Crystal & System & Functional & Remark & Result \\
\hline
amorphous HfO2 with 6.7 OH per nm² & tetrakis(dimethylamido)hafnium adsorbed on a full inhibitor layer of isopropanol (bound by iPrOH + OH* → C3H7O* + H2O; 5.0 per nm²), 1.19 nm² cell, gas at 10 Pa & transition-state theory on r²SCAN+rVV10 & not checked against measurements; one patch of a glass that a learned potential made; with estimated vibrations & log10 of the equilibrium fractional coverage by the intact molecule at 250 °C, ignoring reactions -9.0 \\
amorphous SiO2 film surface with an areal OH density of 4.1/nm² & (cyclopentadienyl)tris(dimethylamido)zirconium adsorbed on a full inhibitor layer of (dimethylamino)trimethylsilane (bound by SiMe3(NMe2) + H* → SiC3H9* + C2H7N; 2.8 per nm²), less one molecule per cell,, 1.45 nm² cell, gas at 10 Pa & transition-state theory on optB88-vdW//r²SCAN+rVV10 & not checked against measurements; one patch of a glass that a learned potential made; the slab has a lower form; with estimated vibrations & log10 of the equilibrium fractional coverage by the intact molecule at 250 °C, ignoring reactions -6.0 \\
(110)-oriented W with a (2×1) superstructure of O in threefold hollows (one O per two surface W atoms) & bis(ethylcyclopentadienyl)ruthenium adsorbed on a full inhibitor layer of butanethiol (bound by BuSH → C4H9S* + ½ H2; 5.3 per nm²), 1.70 nm² cell, gas at 10 Pa & transition-state theory on optB88-vdW//r²SCAN+rVV10 & not checked against measurements; with estimated vibrations & log10 of the equilibrium fractional coverage by the intact molecule at 250 °C, ignoring reactions -7.3 \\
bare Ru(10-10) & bis(ethylcyclopentadienyl)ruthenium adsorbed on a full inhibitor layer of aniline (bound by aniline → C6H6N* + ½ H2; 3.3 per nm²), less one molecule per cell,, 0.92 nm² cell, gas at 10 Pa & transition-state theory on rev-vdW-DF2//r²SCAN+rVV10 & not checked against measurements; crowded by its periodic images; its electronic state is in doubt; r2SCAN+rVV10's magnetism here may be an artefact; with estimated vibrations & log10 of the equilibrium fractional coverage by the intact molecule at 250 °C, ignoring reactions -4.5 \\
clean TiN(100) & bis(ethylcyclopentadienyl)ruthenium adsorbed on a full inhibitor layer of phenylphosphonic acid (bound by PhPO3H2 → PC6H6O3* + ½ H2; 4.5 per nm²), less one molecule per cell,, 1.78 nm² cell, gas at 10 Pa & transition-state theory on optB88-vdW//r²SCAN+rVV10 & not checked against measurements; with estimated vibrations & log10 of the equilibrium fractional coverage by the intact molecule at 250 °C, ignoring reactions -6.1 \\
pristine Cu(111) & H2O adsorbed on a full inhibitor layer of isopropanol (bound by iPrOH → C3H7O* + ½ H2; 3.4 per nm²), 1.48 nm² cell, gas at 10 Pa & transition-state theory on rev-vdW-DF2//r²SCAN+rVV10 & r2SCAN+rVV10 missed its lab check on layers' densities and losses & log10 of the equilibrium fractional coverage by the intact molecule at 250 °C, ignoring reactions -7.5 \\
Si0.5Ge0.5(100) with OH on the Si end and H on the Ge end of each dimer, placed on alternate sides of the row & bis(ethylcyclopentadienyl)ruthenium adsorbed on a full inhibitor layer of (dimethylamino)trimethylsilane (bound by SiMe3(NMe2) + H* → SiC3H9* + C2H7N; 3.3 per nm²), less one molecule per cell,, 1.22 nm² cell, gas at 10 Pa & transition-state theory on r²SCAN+rVV10 & not checked against measurements; one random arrangement of the alloy; with estimated vibrations & log10 of the equilibrium fractional coverage by the intact molecule at 250 °C, ignoring reactions -6.3 \\
pristine Mo(110) & triisobutylaluminium adsorbed on a full inhibitor layer of aniline (bound by aniline → C6H6N* + ½ H2; 2.6 per nm²), 1.54 nm² cell, gas at 10 Pa & transition-state theory on optB88-vdW//r²SCAN+rVV10 & not checked against measurements; with estimated vibrations & log10 of the equilibrium fractional coverage by the intact molecule at 250 °C, ignoring reactions -3.6 \\
bare Pt(111) & HfCl4 adsorbed on a full inhibitor layer of butylphosphonic acid (bound by BuPO3H2 → PC4H10O3* + ½ H2; 4.8 per nm²), 1.67 nm² cell, gas at 10 Pa & transition-state theory on optB88-vdW//r²SCAN+rVV10 & not checked against measurements; with estimated vibrations & log10 of the equilibrium fractional coverage by the intact molecule at 250 °C, ignoring reactions -4.5 \\
OH-terminated a-MoO3 (4.1 OH/nm²) as a model for molybdenum native oxide & MoCl5 adsorbed on a full inhibitor layer of pyridine (bound by pyridine → C5H4N* + H*; 2.0 per nm²), 1.46 nm² cell, gas at 10 Pa & transition-state theory on rev-vdW-DF2//r²SCAN+rVV10 & not checked against measurements; its electronic state is in doubt; one patch of a glass that a learned potential made; with estimated vibrations & log10 of the equilibrium fractional coverage by the intact molecule at 400 °C, ignoring reactions -0.2 \\
hydroxylated wurtzite ZnO(0001), with 5.6 bridging OH per nm² & tetrakis(dimethylamido)hafnium adsorbed on a full inhibitor layer of (dimethylamino)trimethylsilane (bound by SiMe3(NMe2) + H* → SiC3H9* + C2H7N; 2.8 per nm²), 1.44 nm² cell, gas at 10 Pa & transition-state theory on optB88-vdW//r²SCAN+rVV10 & not checked against measurements; the polar slab has an unscreened field; with estimated vibrations & log10 of the equilibrium fractional coverage by the intact molecule at 250 °C, ignoring reactions -8.8 \\
pristine Ir(111) & tricarbonyl(trimethylenemethane)ruthenium adsorbed on a full inhibitor layer of (dimethylamino)trimethylsilane (bound by SiMe3(NMe2) → SiC5H14N* + ½ H2; 1.9 per nm²), 1.59 nm² cell, gas at 10 Pa & transition-state theory on r²SCAN+rVV10 & not checked against measurements; it binds more strongly between the inhibitors; rates may be too high at low temperature; with estimated vibrations & log10 of the equilibrium fractional coverage by the intact molecule at 250 °C, ignoring reactions -7.9 \\
amorphous Al2O3 film surface with an areal OH density of 7.2/nm² & trimethylindium adsorbed on a full inhibitor layer of (dimethylamino)trimethylsilane (bound by SiMe3(NMe2) + H* → SiC3H9* + C2H7N; 2.7 per nm²), 1.11 nm² cell, gas at 10 Pa & transition-state theory on r²SCAN+rVV10 & not checked against measurements; one patch of a glass that a learned potential made; the slab has a lower form; with estimated vibrations & log10 of the equilibrium fractional coverage by the intact molecule at 250 °C, ignoring reactions -6.4 \\
Si(110), with one H on each top Si atom & Mo(CO)6 adsorbed, 1.25 nm² cell, gas at 10 Pa & transition-state theory on HSE06-D3(BJ)//r²SCAN+rVV10 & not checked against measurements & log10 of the equilibrium fractional coverage by the intact molecule at 250 °C, ignoring reactions -9.3 \\
amorphous Si3N4 surface with 4.3 NH2 nm⁻² and 4.3 NH nm⁻² & bis(acetylacetonato)dicarbonylruthenium adsorbed, 2.33 nm² cell, gas at 10 Pa & transition-state theory on ωB97M-V//r²SCAN+rVV10 & not checked against measurements; one patch of a glass that a learned potential made; the slab has a lower form & log10 of the equilibrium fractional coverage by the intact molecule at 250 °C, ignoring reactions -5.1 \\